Computed values

* ScPtPdIn in F-43m, cubic: HSE06 density of states N(E) averaged over approximately EF ± 0.2 eV 0.372 states/eV per atom, Fermi-surface average of vF 8.553 10⁵ m/s, modulus of rigidity (Hill average) 43.50 GPa, Young's modulus (Voigt–Reuss–Hill average) 118.4 GPa, elastic modulus C11 168.7 GPa, elastic modulus C12 128.0 GPa
* m-ZrO2: PBEsol (remark: without LO-TO splitting) highest phonon wavenumber at q = 0 (without LO–TO splitting) 736 1/cm; vs expt.: highest zone-centre phonon 757 cm⁻¹ (monoclinic, highest Raman-active mode, Raman spectroscopy)
* SrPb2Bi in P4/mmm, tetragonal, -0.8% biaxial strain in the (110) plane: OFR2 density of states N(E) averaged over approximately EF ± 0.2 eV 0.578 states/eV per atom, Fermi-surface average of vF 6.106 10⁵ m/s, E_strain 1.317 meV/atom, mean in-plane normal stress in the tension-positive convention -0.619 GPa
* Mg3Zn3Se5Te in P3m1, trigonal: PBEsol0+SOC atomic volume 25.0 Å3/atom
* NiO2F2 in P-1, triclinic, -1.2% uniaxial strain along [010]: vdW-DF atomic volume 12.0 Å3/atom
* SrCaZnBi2 in Cmc21, orthorhombic: PET-OMat-S (machine-learned potential) modulus of rigidity (Hill average) 19.57 GPa, Young's modulus (Voigt–Reuss–Hill average) 48.76 GPa, ω_max(Γ) of the simulation cell 210.3 1/cm, isotropic Poisson ratio (VRH) 0.246, longitudinal wave velocity of the polycrystalline aggregate 3.029 km s⁻¹, polycrystalline transverse sound velocity 1.758 km s⁻¹
* PtAg3 in P4/mmm, tetragonal: WC density of states N(E) averaged over approximately EF ± 0.2 eV 0.401 states/eV per atom, Fermi-surface average of vF 7.860 10⁵ m/s
* Sr6ZrO8 in Fm-3m, cubic: PBEsol (remark: doubtful) harmonic average of the effective mass of holes over crystal directions 1.271 m0
* B5N3PAs in Imm2: r2SCAN min. optical phonon freq. at Γ (imag. as negative) 181.3 1/cm, Tr(κL)/3 at 300 K 75.04 W/m·K, mean κ_lat of the monoisotopic crystal at T = 300 K 78.62 W/m·K
* CaSr3S4 in P4/mmm, tetragonal, +1.5% biaxial strain in the (100) plane: CHGNet 0.3.0 (machine-learned potential) E_strain 2.320 meV/atom, mean in-plane normal stress in the tension-positive convention 0.891 GPa
* BeO in F-43m, -1.5% biaxial strain in the (001) plane: HSE06+BSE binding energy Eb of the lowest-energy direct exciton 0.635 eV, lowest dipole-allowed exciton energy 8.925 eV, refractive index n at 589 nm with electron-hole interaction 1.822; vs expt.: unstrained BeO (P63mc): refractive index 1.724 (at 589 nm); unstrained BeO (wurtzite, P63mc): exciton binding energy 175 meV
* SrLiAuGeS2Se2 in P1, triclinic: r2SCAN (remark: doubtful: the cell and its end members may not have kept one structure) ΔE_mix vs. C2 SrLi2GeS2Se2 and C2 SrAu2GeS2Se2 26.09 meV/atom
* TiAs2O6F2 in P-3, trigonal, on the lattice of TiP2O6F2: r2SCAN+D3(BJ) min. optical phonon freq. at Γ (imag. as negative) 97.15 1/cm
* BaMn2Bi2 in P-3m1, trigonal: SCAN (remark: not the ground state) calculated VBM–CBM gap 0.00 eV
* rhombohedral Al4C3 in R-3m, +3% uniaxial strain along [11-20], other dimensions held: PET-MAD-S 1.6 (machine-learned potential) E_strain 9.473 meV/atom, tension-positive uniaxial stress 8.557 GPa
* Ti3TaAl4 in C2, monoclinic: PBEsol (remark: doubtful: the average over energy may be far from the value at the Fermi level itself, and can even change the other way) density of states N(E) averaged over approximately EF ± 0.2 eV 0.762 states/eV per atom